{"compound": "Co2 Cu3 Pd1 Sn2", "space_group": "No. 69", "method": "PET-OMat-S (machine-learned potential)", "bulk modulus B_0 [GPa]": 126}